DFT results

formula	space group	system	theory	remark	result	measured
HfSnPtTe$_6$	P3m1, #156	-	rev-vdW-DF2	-	electronic density of states near the Fermi level (within about 0.2 eV) 0.433 states/eV per atom	-
CaTcF$_6$	R$\bar{3}$, #148	biaxially strained by -3% in the (0001) plane	PBEsol	doubtful: the average over energy may be far from the value at the Fermi level itself, and can even change the other way	electronic density of states near the Fermi level (within about 0.2 eV) 1.861 states/eV per atom	-
1T-NbTe2	P-3m1	-0.8% uniaxial strain along [11-20]	PBEsol+D3(BJ)-ATM	-	electronic density of states near the Fermi level (within about 0.2 eV) 0.618 states/eV per atom; average band velocity magnitude at E$_F$ 4.910 10⁵ m/s; strain-induced change in total energy 0.467 meV per atom; σ$_{uniaxial}$ (tensile > 0) -0.877 GPa	-
CoNi$_4$Al$_5$	P3m1, #156	at 4 gigapascals	LDA	-	electronic density of states near the Fermi level (within about 0.2 eV) 0.705 states/eV per atom; electron spin polarization in an energy window around E$_F$ -20.54 %; largest local magnetic moment (spin contribution) 0.858 Bohr magnetons	-
SnMoSe$_4$	Cm, #8	-	r2SCAN+rVV10	-	electronic density of states near the Fermi level (within about 0.2 eV) 0.412 states/eV per atom	-
In2Al2NAs3	P3m1	-	r2SCAN	-	electronic density of states near the Fermi level (within about 0.2 eV) 0.056 states/eV per atom	-
TaSe$_2$	P4$_2$/mnm, #136	-	PBEsol	-	electronic density of states near the Fermi level (within about 0.2 eV) 0.508 states/eV per atom	-
CsCl-type PdAl	-	+1% [111] uniaxial strain, lateral dimensions fixed	r2SCAN	-	electronic density of states near the Fermi level (within about 0.2 eV) 0.300 states/eV per atom; average band velocity magnitude at E$_F$ 10.98 10⁵ m/s; strain-induced change in total energy 1.273 meV per atom; σ$_{uniaxial}$ (tensile > 0) 2.850 GPa	-
Sn$_4$Ga$_2$S	C2/m, #12	-	PBEsol	-	electronic density of states near the Fermi level (within about 0.2 eV) 0.423 states/eV per atom	-
MoPd	Pm$\bar{3}$m, #221	-	WC	-	electronic density of states near the Fermi level (within about 0.2 eV) 1.725 states/eV per atom; average band velocity magnitude at E$_F$ 3.379 10⁵ m/s	-
LaPtGaN	P4/nmm, #129	-	HSE06	-	electronic density of states near the Fermi level (within about 0.2 eV) 0.227 states/eV per atom	-
CoPd$_3$	R$\bar{3}$m, #166	at 5 gigapascals	LDA	-	electronic density of states near the Fermi level (within about 0.2 eV) 1.089 states/eV per atom; average band velocity magnitude at E$_F$ 3.568 10⁵ m/s; electron spin polarization in an energy window around E$_F$ -40.57 %; largest local magnetic moment (spin contribution) 1.964 Bohr magnetons; atomic orbital magnetic moment (most magnetic element) 0.114 Bohr magnetons	CoPd3 (phase not stated) at ambient pressure: ordered moment 2 μB (for Co, neutron diffraction)